[PBEsol] HfRhPtAl (I-4m2), Sc substituting for Hf, 1 in 8: DOS near E_F (about ±0.4 eV) = 0.321 states/eV per atom
[r2SCAN+D3(BJ)] rocksalt MgSe (Fm-3m): computed maximum bandgap in the neighbourhood of the Fermi energy = 2.474 eV, computed HOMO-LUMO energy gap ΔE_HL = 2.474 eV [experimental value: MgSe (zincblende, F-43m): band gap 4.0 eV]